Computed values

Na6S5O in P31m, +3.6% biaxial strain in the (0001) plane; PBE+D3(BJ); calculated minimum direct band gap: 1.146 eV
SnF2 in Fm-3m; PBE0@PBE; calculated minimum direct band gap: 5.239 eV